Simulation summary

r2SCAN+U run on trigonal LiAgMoCl6 in #163 finished: distance between the nearest molybdenum and chlorine atoms = 2.40 Å, distance between the nearest lithium and chlorine atoms = 2.54 Å, distance between the nearest silver and chlorine atoms = 2.74 Å
r2SCAN run on tetragonal LiThRhGe2 in #119 finished: distance between the nearest lithium and germanium atoms = 2.49 Å, distance between the nearest rhodium and germanium atoms = 2.49 Å, distance between the nearest thorium and germanium atoms = 3.22 Å
r2SCAN run on orthorhombic VRuRhIr in #47 finished: distance between the nearest rhodium and iridium atoms = 2.67 Å, distance between the nearest vanadium and ruthenium atoms = 2.67 Å
r2SCAN+U run on trigonal RbNaNpF6 in #163 finished: distance between the nearest neptunium and fluorine atoms = 2.17 Å, distance between the nearest sodium and fluorine atoms = 2.31 Å, distance between the nearest rubidium and fluorine atoms = 2.84 Å
r2SCAN run on Cu3(TeO3)Cl3 in P-1 finished: distance between the nearest oxygen and tellurium atoms = 1.89 Å, distance between the nearest copper and oxygen atoms = 1.93 Å, distance between the nearest copper and chlorine atoms = 2.24 Å
r2SCAN+rVV10 run on orthorhombic CsAgMnTe2 in #67 finished: distance between the nearest silver and tellurium atoms = 2.63 Å, distance between the nearest manganese and tellurium atoms = 2.74 Å, distance between the nearest cesium and tellurium atoms = 3.87 Å
r2SCAN run on cubic Rb2PbUO6 in #225 finished: distance between the nearest uranium and oxygen atoms = 2.08 Å, distance between the nearest lead and oxygen atoms = 2.20 Å, distance between the nearest rubidium and oxygen atoms = 3.03 Å
r2SCAN+rVV10 run on trigonal CmH2Cl in #164 finished: closest curium–hydrogen separation = 2.20 Å, distance between the nearest hydrogen and chlorine atoms = 2.83 Å
r2SCAN run on La3CrAl3Ge2 in P-62m finished: distance between the nearest chromium and aluminum atoms = 2.80 Å, distance between the nearest aluminum and germanium atoms = 2.88 Å, distance between the nearest lanthanum and chromium atoms = 2.97 Å
r2SCAN run on monoclinic Ag5InSn in #15 finished: dNN(Ag–Ag) = 2.85 Å, distance between the nearest silver and indium atoms = 2.85 Å, distance between the nearest silver and tin atoms = 2.85 Å
r2SCAN run on orthorhombic TaNbIrPd in #47 finished: distance between the nearest niobium and palladium atoms = 2.82 Å, distance between the nearest tantalum and iridium atoms = 2.82 Å
r2SCAN run on FrSb(AsO4)2 in P-3 finished: distance between the nearest arsenic and oxygen atoms = 1.63 Å, distance between the nearest antimony and oxygen atoms = 1.97 Å, distance between the nearest francium and oxygen atoms = 3.22 Å
r2SCAN run on tetragonal Mg2Rh5ZnAs2 in #127 finished: distance between the nearest rhodium and arsenic atoms = 2.39 Å, distance between the nearest magnesium and arsenic atoms = 2.64 Å, distance between the nearest rhodium and zinc atoms = 2.65 Å
r2SCAN run on cubic Sn2ClF3 in #198 finished: distance between the nearest tin and fluorine atoms = 2.12 Å, distance between the nearest tin and chlorine atoms = 3.14 Å
r2SCAN run on hexagonal Ba3Rh2WO9 in #194 finished: distance between the nearest tungsten and oxygen atoms = 1.92 Å, distance between the nearest rhodium and oxygen atoms = 2.02 Å, distance between the nearest barium and oxygen atoms = 2.82 Å
r2SCAN+rVV10 run on orthorhombic Cs2NaGdSb2 in #72 finished: distance between the nearest gadolinium and antimony atoms = 3.05 Å, distance between the nearest sodium and antimony atoms = 3.25 Å, distance between the nearest cesium and antimony atoms = 3.91 Å
r2SCAN+rVV10 run on monoclinic Cs6Au2I2Cl in #12 finished: distance between the nearest cesium and chlorine atoms = 3.49 Å, distance between the nearest cesium and gold atoms = 3.59 Å, distance between the nearest cesium and iodine atoms = 3.78 Å
r2SCAN+U run on monoclinic Sr2Co(OH)6 in #14 finished: distance between the nearest oxygen and hydrogen atoms = 0.97 Å, distance between the nearest cobalt and oxygen atoms = 2.05 Å, distance between the nearest strontium and oxygen atoms = 2.51 Å
r2SCAN+U run on CrHfF6 in I4/mmm finished: distance between the nearest hafnium and fluorine atoms = 1.98 Å, distance between the nearest chromium and fluorine atoms = 2.01 Å
r2SCAN run on orthorhombic Ba3InAlGe2 in #44 finished: distance between the nearest aluminum and germanium atoms = 2.61 Å, distance between the nearest indium and aluminum atoms = 2.68 Å, distance between the nearest indium and germanium atoms = 2.73 Å, distance between the nearest barium and aluminum atoms = 3.50 Å, distance between the nearest barium and germanium atoms = 3.52 Å, distance between the nearest barium and indium atoms = 3.58 Å
r2SCAN run on tetragonal SrMg4Sn2 in #136 finished: distance between the nearest magnesium and tin atoms = 2.94 Å, distance between the nearest strontium and tin atoms = 3.55 Å
r2SCAN run on monoclinic Ag5BiS5 in #12 finished: distance between the nearest silver and sulfur atoms = 2.46 Å, distance between the nearest bismuth and sulfur atoms = 2.65 Å
r2SCAN run on orthorhombic ScAgGa6 in #65 finished: distance between the nearest silver and gallium atoms = 2.61 Å, dNN(Ga–Ga) = 2.67 Å, distance between the nearest scandium and gallium atoms = 2.94 Å
r2SCAN run on K8(H6TeO6)(P8O24)·2H2O in P-1 finished: distance between the nearest hydrogen and oxygen atoms = 0.97 Å, distance between the nearest phosphorus and oxygen atoms = 1.48 Å, distance between the nearest tellurium and oxygen atoms = 1.92 Å, distance between the nearest potassium and oxygen atoms = 2.58 Å
r2SCAN run on tetragonal BaPd2Ge2 in #139 finished: distance between the nearest palladium and germanium atoms = 2.51 Å, distance between the nearest barium and germanium atoms = 3.56 Å
r2SCAN run on cubic Sr4Cu in #221 finished: distance between the nearest strontium and copper atoms = 3.08 Å, dNN(Sr–Sr) = 4.36 Å
r2SCAN run on tetragonal MgTiIr4Zn2 in #123 finished: distance between the nearest iridium and zinc atoms = 2.62 Å, distance between the nearest titanium and iridium atoms = 2.62 Å, distance between the nearest magnesium and iridium atoms = 2.64 Å
r2SCAN run on orthorhombic SrNbH5 in #58 finished: distance between the nearest niobium and hydrogen atoms = 1.90 Å, distance between the nearest strontium and hydrogen atoms = 2.52 Å
r2SCAN run on monoclinic AuZn5Ga2 in #8 finished: dNN(Zn–Zn) = 2.52 Å, distance between the nearest gold and zinc atoms = 2.59 Å, distance between the nearest gold and gallium atoms = 2.61 Å
r2SCAN run on tetragonal RbTl2NpF8 in #119 finished: distance between the nearest neptunium and fluorine atoms = 2.19 Å, distance between the nearest rubidium and fluorine atoms = 2.82 Å, distance between the nearest thallium and fluorine atoms = 2.82 Å
r2SCAN run on orthorhombic SmScSe3 in #63 finished: distance between the nearest scandium and selenium atoms = 2.64 Å, distance between the nearest samarium and selenium atoms = 2.88 Å
r2SCAN run on monoclinic FeNi2 in #12 finished: dNN(Ni–Ni) = 2.41 Å, distance between the nearest iron and nickel atoms = 2.46 Å